Simulation summary

[DFT-PBEsol] CrZrNbN3 (I4mm) (remark: without LO-TO splitting): maximum zone-center phonon frequency (no LO-TO splitting) = 716 cm^-1
[SevenNet-0 (machine-learned potential)] hexagonal Y5Zn3 (P63/mcm, No. 193) (remark: without LO-TO splitting): maximum zone-center phonon frequency (no LO-TO splitting) = 156 cm^-1
[DFT-PBEsol] tetragonal LaCuZnGe2 (I-4m2, No. 119) (remark: without LO-TO splitting): maximum zone-center phonon frequency (no LO-TO splitting) = 239 cm^-1
[DFT-PBEsol] MnAlB (C2/m) (remark: without LO-TO splitting): maximum zone-center phonon frequency (no LO-TO splitting) = 964 cm^-1
[DFT-PBEsol] monoclinic Ca2LaYGa4Si4 (C2/m, No. 12) (remark: without LO-TO splitting): maximum zone-center phonon frequency (no LO-TO splitting) = 383 cm^-1
[Stillinger-Weber (force field)] monoclinic ordered Cd0.25Hg0.25Zn0.5S (Pm, No. 6) (remark: without LO-TO splitting): maximum zone-center phonon frequency (no LO-TO splitting) = 451 cm^-1
[HSE06+D3] rhombohedral butter of arsenic (R-3, No. 148), at 3 GPa (remark: without LO-TO splitting): maximum zone-center phonon frequency (no LO-TO splitting) = 407 cm^-1
[DFT-PBEsol] tetragonal Mn8Sn (I4/mmm, No. 139) (remark: without LO-TO splitting): maximum zone-center phonon frequency (no LO-TO splitting) = 330 cm^-1
[SevenNet-0 (machine-learned potential)] TaWO5 (C2/c) (remark: without LO-TO splitting): maximum zone-center phonon frequency (no LO-TO splitting) = 932 cm^-1
[EAM (force field)] monoclinic Fe2PtPd4Ni5 (Pm, No. 6) (remark: without LO-TO splitting): maximum zone-center phonon frequency (no LO-TO splitting) = 258 cm^-1
[SevenNet-l3i5 (machine-learned potential)] Ni5AuAgIn5 (Cm) (remark: without LO-TO splitting): maximum zone-center phonon frequency (no LO-TO splitting) = 269 cm^-1
[PET-OMat-S (machine-learned potential)] Mn2N (P42/mnm) (remark: without LO-TO splitting): maximum zone-center phonon frequency (no LO-TO splitting) = 534 cm^-1
[SevenNet-l3i5 (machine-learned potential)] SrLa2NbO6 (R-3) (remark: without LO-TO splitting): maximum zone-center phonon frequency (no LO-TO splitting) = 530 cm^-1
[DFT-PBEsol] Pb4ZnS5 (I4) (remark: without LO-TO splitting): maximum zone-center phonon frequency (no LO-TO splitting) = 240 cm^-1
[MACE-MPA-0 (machine-learned potential)] Pb4Zr3O10 (I4/mmm) (remark: without LO-TO splitting): maximum zone-center phonon frequency (no LO-TO splitting) = 727 cm^-1
[vdW-DF3-opt1] trigonal TeAsI (P3m1, No. 156) (remark: without LO-TO splitting): maximum zone-center phonon frequency (no LO-TO splitting) = 213 cm^-1
[rVV10] monoclinic C4H12Br4CuN2 (C2/c, No. 15), at 9 GPa (remark: doubtful: the cell isn't fully relaxed; without LO-TO splitting): maximum zone-center phonon frequency (no LO-TO splitting) = 3142 cm^-1
[DFT-PBEsol] tetragonal Mn4PtPd2Ni3 (P4mm, No. 99) (remark: without LO-TO splitting): maximum zone-center phonon frequency (no LO-TO splitting) = 255 cm^-1
[PET-OMAD-S (machine-learned potential)] monoclinic Au2GeSe3 (Cc, No. 9) (remark: without LO-TO splitting): maximum zone-center phonon frequency (no LO-TO splitting) = 274 cm^-1
[rVV10] rhombohedral Sc4SeS2 (R-3m, No. 166) (remark: without LO-TO splitting): maximum zone-center phonon frequency (no LO-TO splitting) = 322 cm^-1
[DFT-HSE06] InAl3N3Sb (Cm) (remark: without LO-TO splitting): maximum zone-center phonon frequency (no LO-TO splitting) = 861 cm^-1
[N12] rhombohedral Sr2AuP (R3m, No. 160) (remark: without LO-TO splitting): maximum zone-center phonon frequency (no LO-TO splitting) = 219 cm^-1
[SevenNet-0 (machine-learned potential)] hexagonal Mo3Pt2 (P63/mmc, No. 194) (remark: without LO-TO splitting): maximum zone-center phonon frequency (no LO-TO splitting) = 241 cm^-1
[PET-MAD-S 1.6 (machine-learned potential)] trigonal ordered RbPbP0.5As0.5 (P3m1, No. 156) (remark: without LO-TO splitting): maximum zone-center phonon frequency (no LO-TO splitting) = 252 cm^-1